Computed values

LDA run on Zr2TiNiSi4 (Pm), -4.5% biaxial strain in the (100) plane, other dimensions held finished: electronic DOS in a window of about ±0.2 eV centered on the Fermi energy = 0.474 states/eV per atom
r²SCAN run on tetragonal ordered Ta0.5Nb0.5Ru (P4/mmm, #123) finished: electronic DOS in a window of about ±0.2 eV centered on the Fermi energy = 0.823 states/eV per atom
LDA run on cubic ordered Ta0.5Nb0.5W2 (F-43m, #216) finished: electronic DOS in a window of about ±0.2 eV centered on the Fermi energy = 1.044 states/eV per atom
LDA run on rock-salt TiN (Fm-3m) finished: electronic DOS in a window of about ±0.2 eV centered on the Fermi energy = 0.395 states/eV per atom, avg. Fermi velocity v_F = 7.418 10⁵ m/s, G_VRH = 211.9 GPa, polycrystalline Young's modulus (Hill) = 520.5 GPa, elastic stiffness constant C11 = 687.8 GPa, elastic stiffness constant C12 = 135.3 GPa [experiment: shear modulus = 192 GPa (cubic), Young's modulus = 450 GPa (298 K), C11 = 625 GPa (cubic), C12 = 165 GPa (cubic)]
GGA-PBEsol run on orthorhombic Cd2ZnSe2Te (Immm, #71) finished: electronic DOS in a window of about ±0.2 eV centered on the Fermi energy = 0.248 states/eV per atom
WC run on cubic Sb (Im-3m, #229) finished: electronic DOS in a window of about ±0.2 eV centered on the Fermi energy = 0.605 states/eV per atom, avg. Fermi velocity v_F = 14.49 10⁵ m/s
GGA-PBEsol run on orthorhombic WPtO4 (Cmmm, #65) finished: electronic DOS in a window of about ±0.2 eV centered on the Fermi energy = 0.387 states/eV per atom
GGA-PBEsol run on trigonal PdPtSbI (P3m1, #156) finished: electronic DOS in a window of about ±0.2 eV centered on the Fermi energy = 0.444 states/eV per atom, avg. Fermi velocity v_F = 4.686 10⁵ m/s